Calculated properties

Task: estimate the MACE-MPA-0 (machine-learned potential) result for Co substituting for Nb (site 2 of 2) in NbSe2 (space group P63/mmc) (1 in 12) (remark: doubtful: it includes the strain energy of another functional's geometry).
Answer: substitution energy E_sub 2.4 eV

Q: What does PBEsol give for a (11-20) slab of Nb3Sn2V4 (space group P-3m1) (6.7 Å film)?
A: The work function Φ is 4.4 eV.

Task: estimate the DD-r²SCANH result for Na2ZnGe2Se6 (space group Fmmm).
Answer: calculated largest energy gap near the Fermi level 2.910 eV and calculated E_gap (HOMO-LUMO) 2.910 eV
As measured, Na2ZnGe2Se6 (tetragonal) has a band gap of 2.36 eV.

Task: estimate the HSE03 result for a (010) slab of CHfN4Zr4 (space group Imm2) (6.8 Å film).
Answer: work function Φ 2.3 eV

Q: What does r2SCAN give for a (001) slab of GeSc2 (space group P4/nmm) (7.4 Å film)?
A: The density of states within about 0.2 eV of the Fermi energy is 0.374 states/eV per atom.

Task: estimate the HSE12 result for a (100) slab of CuIn2PSe2 (space group I-4m2) (6.2 Å film).
Answer: calculated minimum direct band gap 0.325 eV

Q: What does M05 give for ordered Cd0.5Hg0.5S (space group R-3m)?
A: The calculated largest energy gap near the Fermi level is 2.607 eV and the calculated E_gap (HOMO-LUMO) is 2.607 eV.

Q: What does HSE06 give for the (100) surface of ZrCuGeAs (space group P4/nmm) (3.7 Å film)?
A: The density of states within about 0.2 eV of the Fermi energy is 0.242 states/eV per atom.

Task: estimate the HISS result for tantalum-site iron in TaSi2 (tantalum disilicide) (space group P3_212) (1 in 9).
Answer: density of states within about 0.4 eV of the Fermi energy 0.196 states/eV per atom

Task: estimate the r²SCAN+SOC result for a (100) slab of CuNb2 (space group P4/nmm) (8.1 Å film).
Answer: density of states within about 0.2 eV of the Fermi energy 0.736 states/eV per atom

Task: estimate the HSE06 result for a (100) slab of Ag3Au2Zn6 (space group C2/m) (12.5 Å film).
Answer: calculated bandgap energy 0.0 eV

Q: What does r2SCAN give for a (110) slab of CoGaHfNi (space group F-43m) (6.3 Å film)?
A: The total magnetic moment per atom is 0.2 μ_B/atom.

Task: estimate the r²SCAN+rVV10 result for the (100) surface of Ru5Rh (space group C2/m) (12.3 Å film).
Answer: density of states within about 0.2 eV of the Fermi energy 0.967 states/eV per atom

Q: What does PBEsol give for calcium-site yttrium in hydrophilite (calcium dichloride) (1 in 8)?
A: The calculated largest energy gap near the Fermi level is 4.883 eV and the calculated E_gap (HOMO-LUMO) is 0.055 eV.
In experiments on undoped CaCl2 (Pnnm), the band gap is 10.5 eV (single crystal, XPS and quantum yield).

Task: estimate the r²SCAN+SOC result for neutral interstitial hydrogen in AgBiSr2 (space group Fm-3m) (32-atom cell).
Answer: calculated E_gap (HOMO-LUMO) 0.000 eV

Task: estimate the PBEsol result for a (010) slab of CoGeU (space group Pnma) (4.3 Å film).
Answer: ⟨dNN⟩ 2.349 Å, film thickness (nucleus to nucleus) 3.066 Å and closest atom–atom distance 2.296 Å